Calculated properties

Crystal & Symmetry & System & Functional & Remark & Result \\
\hline
a-Al$_{2}$O$_{3}$/a-In$_{3}$GaZn$_{2}$O$_{8}$ stack & - & Al atom (bonded to 4 O at 1.77 to 1.82 Å; 2.1 Å from the defect's centre; 2.8 Å into the amorphous Al2O3 from the interface) at an O vacancy (charge +2; 3.3 Å into the amorphous Al2O3 from the interface) in a stack & r²SCAN ΔSCF on HSE06 geometries & atoms' shifts narrowly missed their lab check; one small model of the interface; includes a wider rearrangement of the stack; the frozen core made Al's shifts 12% off in test molecules & Al 2p chemical shift from the average binding energy in the bulk-like region of the amorphous Al$_{2}$O$_{3}$ in the absence of the defect 0.98 eV \\
rhombohedral LaAlO3 & R-3c & interstitial H next to interstitial H, charge 0, atom: Al with 6 O at 1.90 to 1.93 Å, 2.4 Å from the defect & HSE06 ΔSCF on r²SCAN geometries & such values missed their lab check, which had only other elements & Al 2p core-level binding energy shift from the defect-free crystal 0.09 eV \\
Al$_{2}$O$_{3}$ layer on the (0001) surface of Al$_{0.25}$Ga$_{0.75}$N & - & Al atom (bonded to 1 O at 1.81 Å and 3 N at 1.89 to 1.91 Å; bonded to the added O; 1.7 Å into the Al0.25Ga0.75N from the interface at the N face (000-1) of Al0.25Ga0.75N) at an N dangling bond (backed by two Ga and one Al) with O in place of the N (charge 0; 1.2 Å into the Al0.25Ga0.75N from the interface at the N face (000-1) of Al0.25Ga0.75N) in a stack & r²SCAN ΔSCF on HSE06 geometries & atoms' shifts narrowly missed their lab check; one small model of the interface; the glass has partly ordered; the frozen core made Al's shifts 12% off in test molecules & Al 2p BE shift (reference: mean line position inside defect-free Al$_{0.25}$Ga$_{0.75}$N) 0.41 eV \\
hafnon (hafnium orthosilicate) & - & $\mathrm{Al_{Si}}$–$\mathrm{F_{O}}$ center, charge 0, atom: Al with 3 O at 1.70 Å and 1 F at 1.76 Å, part of the defect & PBEsol ΔSCF on r²SCAN geometries & such values missed their lab check, which had only other elements & Al 2p BE shift referenced to the aluminum-on-silicon defect with charge -1 1.15 eV \\
amorphous Al$_{2}$O$_{3}$ sandwiched between W(110) electrodes with 6.2 additional O atoms/nm² & - & Al atom (bonded to 4 O at 1.75 to 1.88 Å and 1 H at 1.80 Å; bonded to the added H; 2.8 Å into the amorphous Al2O3 from the electrode's outer plane) at H on O's site (1.5 Å into the amorphous Al2O3 from the electrode's outer plane) in a stack & LAK ΔSCF on r²SCAN geometries & atoms' shifts narrowly missed their lab check; one small model of the interface; the stack has a lower, rebuilt form; includes a wider rearrangement of the stack; atoms move off their sites; the frozen core made Al's shifts 12% off in test molecules & Al 2p core-level shift (CLS) referenced to the same atom in the defect-free cell -0.28 eV \\
Al$_{2}$O$_{3}$ on the cation-terminated (001) face of In$_{0.5}$Ga$_{0.5}$As & - & Al atom (bonded to 4 O at 1.71 to 1.81 Å; 1.9 Å from the defect's centre; 1.9 Å into the amorphous Al2O3 from the interface) at an O vacancy (charge +2; at the interface) in a stack & r²SCAN ΔSCF on HSE06 geometries & atoms' shifts narrowly missed their lab check; one small model of the interface; the alloy is an ordered stand-in; the frozen core made Al's shifts 12% off in test molecules & Al 2p chemical shift from the average binding energy in the bulk-like region of the amorphous Al$_{2}$O$_{3}$ in the absence of the defect 0.27 eV \\
Si$_{3}$N$_{4}$ on polar-face Al$_{0.25}$Ga$_{0.75}$N & - & Al atom (bonded to 3 N at 1.86 to 1.90 Å and 1 Se at 2.38 Å; bonded to the added Se; 1.0 Å into the Al0.25Ga0.75N from the interface at the metal face (0001) of Al0.25Ga0.75N) at an N dangling bond (backed by two Si and one Al) with Se in place of the N (charge +2; 1.4 Å into the amorphous Si3N4 from the interface at the metal face (0001) of Al0.25Ga0.75N) in a stack & PBEsol ΔSCF on HSE06 geometries & atoms' shifts narrowly missed their lab check; one small model of the interface; includes a wider rearrangement of the stack; its carriers may lie in a trap of the stack's own; a bond of the stack has broken; the frozen core made Al's shifts 12% off in test molecules & Al 2p BE shift (reference: mean line position inside defect-free Al$_{0.25}$Ga$_{0.75}$N) 0.72 eV; Al 2p core-level shift in the initial-state approximation, relative to the average for atoms inside the Al$_{0.25}$Ga$_{0.75}$N in the absence of the defect 0.87 eV; screening contribution to the Al 2p core-level shift, referenced to the average inside the Al$_{0.25}$Ga$_{0.75}$N without the defect -0.15 eV \\
a-HfO$_{2}$/a-Al$_{2}$O$_{3}$ stack & - & Al atom (bonded to 3 O at 1.78 to 1.83 Å and 1 Al at 2.66 Å; 1.5 Å from the defect's centre; 4.7 Å into the amorphous Al2O3 from the interface) at an O vacancy (charge 0; 5.1 Å into the amorphous Al2O3 from the interface) in a stack & PBEsol ΔSCF on HSE06 geometries & atoms' shifts narrowly missed their lab check; one small model of the interface; the frozen core made Al's shifts 12% off in test molecules & Al 2p core-level shift (CLS) referenced to the same atom in the defect-free cell -0.81 eV; Al 2p chemical shift due to initial-state effects, relative to the same atom in the defect-free system -0.21 eV; contribution of final-state screening to the aluminum 2p XPS shift compared with the same atom without the defect -0.60 eV \\
Si2N2O & Cmc21 & Al on Si's site next to O on N's site, charge 0, atom: Al with 2 O at 1.69 to 1.88 Å and 2 N at 1.80 to 1.81 Å, part of the defect & HSE06 ΔSCF on r²SCAN geometries & such values missed their lab check, which had only other elements & Al 2p BE shift referenced to the aluminum-on-silicon defect with charge -1 1.59 eV \\
β-phase Ga$_{2}$O$_{3}$($\bar{2}$01) with an amorphous Al$_{2}$O$_{3}$ overlayer & - & Al atom (bonded to 6 O at 1.91 to 2.14 Å; 3.5 Å from the defect's centre; 4.6 Å into the amorphous Al2O3 from the other interface) at interstitial H (charge +1; 4.5 Å into the amorphous Al2O3 from the interface) in a stack & HSE06 ΔSCF & atoms' shifts narrowly missed their lab check; one small model of the interface; the glass has partly ordered; includes a wider rearrangement of the stack; the frozen core made Al's shifts 12% off in test molecules & Al 2p chemical shift from the average binding energy in the bulk-like region of the amorphous Al$_{2}$O$_{3}$ in the absence of the defect 0.52 eV \\
zincblende aluminum arsenide & F$\bar{4}$3m & $\mathrm{O_{As}}$–$\mathrm{Si_{Al}}$ center, charge 0, atom: Al with 1 O at 1.89 Å and 3 As at 2.46 to 2.52 Å, 1.9 Å from the defect & HSE06 ΔSCF on r²SCAN geometries & such values missed their lab check, which had only other elements; one k-point can split like atoms by about 0.3 eV & Al 2p core-level binding energy shift from the defect-free crystal 0.85 eV \\
Al2O3 on Si(001) & - & Al atom (bonded to 3 O at 1.81 to 1.96 Å and 1 Al at 2.66 Å; 1.3 Å from the defect's centre; 4.6 Å into the amorphous Al2O3 from the interface) at an O vacancy (charge 0; 3.8 Å into the amorphous Al2O3 from the interface) in a stack & r²SCAN ΔSCF on HSE06 geometries & atoms' shifts narrowly missed their lab check; one small model of the interface; includes a wider rearrangement of the stack; the frozen core made Al's shifts 12% off in test molecules & Al 2p core-level shift (CLS) referenced to the same atom in the defect-free cell -0.67 eV \\